compound; symmetry; case; theory; remark; Debye characteristic temperature from elastic data [K]
Ca3Al2P4; C2/c; -; r2SCAN meta-GGA; -; 470.7
K2UO4; Cmmm; -; revPBE0; -; 267.5
Ag3InAl2Se6; I2_12_12_1; -; MACE-MPA-0 (machine-learned potential); -; 190.4
TiRhCu2Ni2; Imm2; -; HSE06 hybrid DFT; -; 418.2
IrGa; Pnma; -; GGA-PBEsol; -; 253.0
KRb5Cu2Br4; C2/m; lattice fixed to that of KRb5Au2Br4; GGA-PBEsol; -; 133.7
SrCaCuO2F2; Cmcm; -; r2SCAN meta-GGA; -; 478.3
Hf2NbIn; Cmcm; -; GGA-PBEsol; -; 252.4
Be8ZrTa3; Fmmm; -; GGA-PBEsol; -; 583.2
NbRh; Pmma; -; GGA-PBEsol; -; 372.9
Rb2SnSe2O8; R-3m; -; GGA-PBEsol; -; 266.5
NiMn2NbO6; P1; -; HSE06 hybrid DFT; -; 523.4
GaBP2; R3m; -; GGA-PBEsol; -; 596.4
Pb2Cd3SnS6; P3m1; -; GGA-PBEsol; -; 257.0
GeSi5; R32; -; r2SCAN meta-GGA; -; 579.1
Al5Te6; C2/m; lattice fixed to that of In5Te6; GGA-PBEsol; -; 193.0
VPt2Al4; R-3m; -; r2SCAN meta-GGA; not the ground state; 424.9
UBi; Pm-3m; -; r2SCAN meta-GGA; -; 142.0
YNi3B2; P6/mmm; lattice fixed to that of YRh3B2; GGA-PBEsol; -; 410.6
FrAgCu2S2; C2/c; ordered, space group P-1; PET-MAD-S 1.6 (machine-learned potential); doubtful: it relaxed to a cell whose proportions differ from the given one's by over 8%; 123.2
BaTl2Se2O8; R-3m; -; HISS+SOC; -; 113.6
Pt5Zn3; Pbam; -; r2SCAN meta-GGA; -; 279.7
CsTlIn2Cl4; P2/m; lattice fixed to that of RbTlIn2Cl4; GGA-PBEsol; -; 126.4
TiNbRh6Ga4; Cmmm; -; GGA-PBEsol; -; 415.5